Computed values

r²SCAN+rVV10 predicts that Co2ZnS3 (I-4m2, no. 119) has a volume of 18 Å³ per atom.
r²SCAN+rVV10 gives Au3Cs2 (Immm, no. 71) a volume of 31 Å³ per atom.
r²SCAN gives BaZn13 (Fm-3c) a volume of 16 Å³ per atom.
r²SCAN predicts that Fe9Ta7Sb8 (F-43m, no. 216) has a volume of 17 Å³ per atom.